First-principles data

HSE06 predicts that Bi on Si's site next to interstitial Si in diamond cubic Si (space group Fd-3m) (charge 0, spin 1/2, about Cs symmetry, nucleus: Si with 4 Si at 2.33 to 2.41 Å, 3.22 Å from the atom with the most spin, mean of 2 alike) (remark: the isotropic part lacks core polarization) has an isotropic ²⁹Si hyperfine coupling a of -21.0 MHz and an axial ²⁹Si hyperfine coupling b (A∥ = a + 2b) of -0.85 MHz. HSE06 on r2SCAN geometries predicts that an O atom (bonded to 2 In and 1 Zn at 1.93 to 2.10 Å) in amorphous InZnO_x (In/Zn = 5/1) (defect-free, quenched sample 7) (remark: such values missed their lab check; a learned potential made the glass) has a quadrupole coupling C_Q of ¹⁷O of 4.75 MHz. ωB97X-D3(BJ) gives the gas-phase ligand exchange Mo(N(CH3)2)4 + Si2H6 → MoH(N(CH3)2)3 + CH3N(CH3)SiH2SiH3 a Mo-H distance (new bond in the first product) of 1.69 Å, a Mo-H Mayer bond order (new bond in the first product) of 0.92, a Hirshfeld charge on the Mo in the first product of 0.62 e, a Si-N distance (new bond in the second product) of 1.72 Å, a Si-N Mayer bond order (new bond in the second product) of 1.12 and a Hirshfeld charge on the Si at the reaction site in the second product of 0.26 e. harmonic transition-state theory on r2SCAN+rVV10//rev-vdW-DF2 gives the reaction Ir(EtCp)(chd)* + O* → Ir(chd)* + cyclo[C(CH2CH3)(O)CHCHCHCH]* on Ir(211) (chd: 1,3-cyclohexadiene) (remark: the same calculation in rev-vdW-DF2 missed its lab check on barriers; an adsorbate's ring lies on the surface, and has nearly left its metal; a much lower path may exist; only an estimate, as no saddle converged) a log10 of the forward rate constant in s⁻¹ (200 °C, per site at unit coverages) of -29.1, a log10 of the forward rate constant in s⁻¹ (300 °C, per site at unit coverages) of -21.8 and a log10 of the forward rate constant in s⁻¹ (400 °C, per site at unit coverages) of -16.6. r2SCAN+rVV10 gives the band of the O-H stretch of OH bonded to Si (one mode per cell) at the reacting site before the step O-SiMe3* + SiCl4 → O-SiCl3* + SiMe3Cl (earlier: SiMe3(NMe2) binds at O-H and loses NMe2 as HNMe2) on α-cristobalite SiO2(101) with 4.9 single silanols per nm² (1.6 nm² cell) (remark: not checked against measurements) an infrared intensity (per cell, field normal to the surface) of 31 km/mol. transition-state theory with Eckart tunneling on ωB97M-V//ωB97X-D3(BJ) (ωB97X-V for some structures) gives the gas-phase ligand exchange WHBr4 + SiH4 → WH2Br3 + SiH3Br (remark: not checked against measurements; strong spin-orbit coupling is left out) a log10 of the reaction probability per collision (100 °C, high-pressure limit) of -10.8, a log10 of the reaction probability per collision (200 °C, high-pressure limit) of -9.4, a log10 of the reaction probability per collision (300 °C, high-pressure limit) of -8.5 and a log10 of the reaction probability per collision (400 °C, high-pressure limit) of -7.8. harmonic transition-state theory on rev-vdW-DF2 gives AlI3(ads) → AlI2(ads) + I(ads) on Al3Ti(110) (Al termination, Al precoverage 17.1 nm⁻²) (1.4 nm² cell) (remark: this method missed its lab check on clean surfaces' barriers; may be too fast, as any rise to the separated fragments isn't counted) a log10 of the reaction probability per collision from the gas (300 °C) of 0.0. rev-vdW-DF2 predicts that SiH4* → SiH3* + H* on Mo(321) already carrying 5.4 × 10¹⁴ Si adatoms/cm² (1.11 nm² cell) has a Si-H distance in the transition state (breaking bond) of 1.87 Å, a magnitude of the transition state's imaginary frequency (rigid slab) of 159 cm-1, a net Bader charge on the adsorbate in the transition state of -0.44 e and a zero-point correction to the forward barrier of -0.03 eV. rev-vdW-DF2//r2SCAN+rVV10 predicts that the removal of one surface atom as PH3(g) on initially clean InP(110) after adsorption of 10.9 H atoms per nm² (1.47 nm² cell) (remark: not checked against measurements; a rebuilt layer, which a real surface needn't reach; an upper bound) has a removal energy (at the easiest site found, with any ligands taken from the surface) of 0.61 eV. rev-vdW-DF2 gives solid Cd(C6H12N2)(Me)2 (C6H12N2 has SMILES C1CN2CCN1CC2) (molecular crystal, space group Pnma, 4 formula units per primitive cell) (remark: this method missed its lab check on differences between like compounds; this functional's sublimation energies depend on the pseudopotentials) a static sublimation energy (no vibrations) of 110.6 kJ/mol, a sublimation enthalpy at 298 K of 105.4 kJ/mol, an energy to separate the crystal into unrelaxed molecules of 115.4 kJ/mol and an energy change of a free molecule on relaxing from its shape in the crystal of -4.8 kJ/mol. rev-vdW-DF2//r2SCAN+rVV10 gives the reaction PH3(g) → PH2* + H* (dissociative adsorption; PH2 goes to the Al atom and H to the N atom) at two top atoms that face each other across a trough (bare Al and bare N) on clean (10-10) surface of AlN (1.23 nm² cell) (remark: not checked against measurements) an adsorption energy before reaction (negative if bound) of -1.08 eV and a reaction energy (from the separated reactants to the product) of -1.73 eV. HSE06 on r2SCAN geometries gives a Zn atom (bonded to 4 O; 2.31 Å from the defect) at an O vacancy holding one H (charge -1; as H on metal; the missing O was bonded to 2 In and 1 Ga; nearest metals Ga at 1.6 Å, In at 1.6 Å, In at 2.8 Å, Ga at 3.2 Å and Zn at 3.5 Å) in a-In–Ga–Zn–O with cation ratio In:Ga:Zn = 2:1:2 (remark: such values missed their lab check; a learned potential made the glass; it may ionize in a larger cell; metals trap two of the electrons, and in HSE06 such forms are almost never as stable as charge +1) a quadrupole coupling C_Q of ⁶⁷Zn of -12.9 MHz. HSE06 on r2SCAN geometries predicts that an O atom (bonded to 2 In and 2 Zn; 2.61 Å from the defect) at an O vacancy holding one H (charge +1; as H on metal; the missing O was bonded to 3 In and 1 Zn; nearest metals In at 2.0 Å, In at 2.1 Å, Zn at 2.5 Å, In at 2.6 Å and Zn at 3.2 Å) in amorphous In-Ga-Zn oxide (In:Ga:Zn = 2:1:3) (remark: such values missed their lab check; a learned potential made the glass; the sign means little, as η is near 1) has a quadrupole coupling C_Q of ¹⁷O of -3.13 MHz. rev-vdW-DF2//r2SCAN+rVV10 predicts that B2H6 adsorbed on bare GaN(10-10) (coverage 1.01 per nm², reacted: 1 of its B on 1 N, 1 of its H on 1 Ga, rearranged, and in the adsorbate 1 B-H bond opened) (remark: not checked against measurements; other products may be lower) has a reactive adsorption energy from the gas (negative if exothermic) of -1.93 eV. CCSD(T)//ωB97X-D3(BJ) gives the gas-phase dissociation SiCpCl3 → SiCl3 + Cp (remark: not checked against measurements) a bond dissociation energy at 0 K of 3.30 eV. HSE06 (partly with r2SCAN force constants) + T-matrix predicts that Zn at the Si position in β-N4Si3 (charge -2) (remark: not checked against measurements; the defect's scattering is probably a little low; a charged defect's resonance can depend on the cell's size; this method makes the pure crystal's conductivity far too high) has a lowest resonant phonon-scattering frequency (sharp or broad, from the scattering phase shifts) of 4.6 THz. PBEsol on HSE06 geometries predicts that Be on B's site next to a vacancy of N in h-BN (space group P63/mmc) (at the measured lattice, charge +1, spin 1/2, about Cs symmetry, nucleus: N with 3 B at 1.38 to 1.48 Å, 1.38 Å from the atom with the most spin, mean of 2 alike, the higher in isotropic coupling's size of 2 such) (remark: this charge is never the stable one; the sign means little, as η is near 1) has a quadrupole coupling eQVzz/h of ¹⁴N of 0.44 MHz. LAK on r2SCAN geometries gives an O atom (bonded to 3 Ga; 3.39 Å from the defect) at an O vacancy (charge 0; the missing O was bonded to 3 Ga; nearest metals Ga at 1.6 Å, Ga at 1.6 Å, Ga at 2.7 Å, Ga at 3.1 Å and Ga at 3.6 Å) in Ga2O3 in the amorphous state (remark: such values missed their lab check; a learned potential made the glass) a quadrupole coupling C_Q of ¹⁷O of 5.83 MHz. HSE06+rVV10 on r2SCAN+rVV10 geometries predicts that one W atom on an ideal, vacancy-free hexagonal bilayer SiO2 film (free-standing) (remark: not checked against measurements; the top is a crossing of two electronic states; a lower site may be missing; a trap on the path costs more to leave; assumes that the spin changes freely) has a barrier to pass through the sheet from where it lands of 1.24 eV. LAK ΔSCF on r2SCAN geometries predicts that an O atom (neighbours In at 2.11 Å (which has 5 O), In at 2.18 Å (5 O), In at 2.27 Å (6 O), In at 2.27 Å (6 O); 2.71 Å from the defect) at an O vacancy (charge 0; the missing O was bonded to 4 In; nearest metals In at 2.0 Å, In at 2.1 Å, In at 2.3 Å, In at 2.8 Å and In at 3.4 Å) in In2O3 in the amorphous state (remark: not checked against measurements; a learned potential made the glass; the structure isn't a minimum in HSE06; it may ionize in a larger cell) has a core-level O 1s binding-energy shift (relative to its element's mean in the defect-free film) of 0.27 eV. rev-vdW-DF2//r2SCAN+rVV10 predicts that the reaction O-H* + O-SiH2(NEt2)* → (O)2SiH2* + HNEt2 (later ligand exchange; following O-H* + SiH2(NEt2)2 → O-SiH2(NEt2)* + HNEt2; the grafted Si is bonded to one O of the surface) on amorphous InGaZnO4 with 6.9 OH per nm² (1.16 nm² cell) (remark: r2SCAN+rVV10 missed its lab check on barriers; may be largely strain; one patch of a glass that a learned potential made; the path ends above the lowest product, and the step's own rise may be far lower) has an overall barrier (largest rise from any state to a later one, desorption included) of 1.49 eV. HSE06 ΔSCF predicts that a Si atom (bonded to 3 O at 1.61 to 1.63 Å and 1 Si at 2.46 Å; 1.5 Å from the defect's centre; 3.6 Å into the amorphous SiO2 from the interface at the C face (000-1) of 4H-SiC) at an O vacancy (charge 0; 2.3 Å into the amorphous SiO2 from the interface at the C face (000-1) of 4H-SiC) in a stack of nitrided SiO2 on the polar faces of 4H-SiC (remark: atoms' shifts narrowly missed their lab check; one small model of the interface; the frozen core made Si's shifts 12% too large in test molecules; includes this model's interface dipole) has a core-level Si 2p binding-energy shift (relative to the mean line inside the 4H-SiC without the defect) of 1.70 eV. PBEsol at r2SCAN's lattice predicts that Ga at the Si position neighboring the C self-interstitial in 4H-CSi (4H polytype, charge 0, Cs symmetry) has a bond length C-C (at the defect) of 1.296 Å. r2SCAN+rVV10 predicts that rock-salt MgO with 2 Ga and 2 Li on Mg sites in a 16-formula-unit supercell (lowest arrangement found, stress-free, space group P4/mmm) (remark: not checked against measurements) has an effective coordination number of Li of 5.9, a largest displacement of Li from its ideal site of 0.00 Å, a mean bond length of Ga of 2.006 Å, a shortest bond of Ga of 1.979 Å, an effective coordination number of Ga of 5.9 and a largest displacement of Ga from its ideal site of 0.00 Å. r2SCAN ΔSCF on r2SCAN+rVV10 geometries predicts that a Hf atom (bonded to 4 I, and to 2 O of the surface) of intact adsorbed HfI4 on hydroxyl-covered anatase TiO2(001) with a terminal OH density of 4.7 × 10¹⁴ cm⁻² (coverage 0.78 per nm²) (remark: not checked against measurements; the real surface's full reconstruction is left out; less sure for a transition metal in a compound) has a core-level Hf 4f7/2 binding-energy shift (relative to Hf bonded to 4 I in gaseous HfI4) of -0.92 eV, an initial-state part of the Hf 4f7/2 shift (relative to Hf bonded to 4 I in gaseous HfI4) of 0.04 eV and a final-state (screening) part of the Hf 4f7/2 shift (relative to Hf bonded to 4 I in gaseous HfI4) of -0.96 eV. r2SCAN+rVV10 predicts that H adsorbed on clean Nb(110), coverage 13.0 nm⁻² (0.92 nm² cell) (remark: this method missed its lab check on level shifts) has a work function of 4.51 eV and a change in work function from the unmodified surface of -0.18 eV. LAK on r2SCAN geometries gives an O atom (bonded to 2 In and 2 Zn; 3.45 Å from the defect) at an O vacancy holding two H (charge +2; as one H on metal and a hydroxyl; the missing O was bonded to 1 In and 3 Zn; nearest metals Zn at 1.7 Å, In at 1.9 Å, Zn at 2.2 Å, Zn at 2.7 Å and In at 3.3 Å) in amorphous InZnO_x (In/Zn = 1/2) (remark: such values missed their lab check; a learned potential made the glass) a quadrupole coupling C_Q of ¹⁷O of -2.68 MHz. r2SCAN gives Pd on Hf's site in HfZrO4 (space group P21) (an ordered alloy) a Bader charge of the Pd atom (defect charge +1) of 1.56 e, a Bader charge of the Pd atom (defect charge 0) of 1.50 e, a Bader charge of the Pd atom (defect charge -1) of 1.30 e, a Bader charge of the Pd atom (defect charge -3) of 0.62 e and a Bader charge of the Pd atom (defect charge -4) of 0.14 e. r2SCAN predicts that a Zn atom (bonded to 4 O; 2.46 Å from the defect) at interstitial H (charge +1; as a hydroxyl; nearest metals Zn at 2.4 Å, Zn at 2.5 Å, Zn at 2.5 Å, In at 2.8 Å and Zn at 2.9 Å) in amorphous InZnO_x (In/Zn = 2/1) (remark: such values missed their lab check; a learned potential made the glass; the sign means little, as η is near 1) has a quadrupole coupling C_Q of ⁶⁷Zn of -13.8 MHz and a field-gradient asymmetry η of 1. r2SCAN predicts that an O atom (of a hydroxyl; neighbours Zn at 1.90 Å (which has 4 O), Zn at 2.03 Å (4 O), In at 2.35 Å (5 O); H at 1.002 Å; 1.0 Å from the defect) at interstitial H (charge +1; as a hydroxyl; nearest metals Zn at 2.5 Å, Zn at 2.5 Å, In at 2.7 Å, In at 3.0 Å and In at 3.0 Å) in amorphous InZnO_x (In/Zn = 1/1) (remark: such values missed their lab check; a learned potential made the glass) has a quadrupole coupling C_Q of ¹⁷O of -4.27 MHz and a field-gradient asymmetry η of 0.08. HSE06 predicts that vanadium at the Hf position in m-HfO2 (charge -1, spin 1, about C1 symmetry, nucleus: V with 7 O at 2.02 to 2.30 Å, part of the defect and with the most spin) has a net spin on the atom (in its Voronoi cell) of 1.893 electrons, a net s spin on the atom (in its PAW sphere) of 0.010 electrons, a net p spin on the atom (in its PAW sphere) of 0.014 electrons and a net d spin on the atom (in its PAW sphere) of 1.838 electrons. binary-encounter-Bethe (BEB) theory on G0W0 levels//ωB97X-D3(BJ) gives gaseous AlMe(tBu) (name: (tert-butyl)(methyl)aluminium) (remark: not checked against measurements) a total electron-impact ionization cross section at 8 eV of 0.194 Å², a total electron-impact ionization cross section at 10 eV of 0.775 Å², a total electron-impact ionization cross section at 12 eV of 1.55 Å², a total electron-impact ionization cross section at 15 eV of 3.73 Å², a total electron-impact ionization cross section at 20 eV of 8.29 Å² and a total electron-impact ionization cross section at 30 eV of 14.4 Å².